## N in the symmetric tilt Σ3(112)/[1-10] GB of fcc Ir, most favorable interstitial site, 1 solute per 0.72 nm² of boundary
r2SCAN results
remark: this method missed its lab check
energy of the segregated solute minus that of the solute on an interstitial site in bulk Ir: -0.65 eV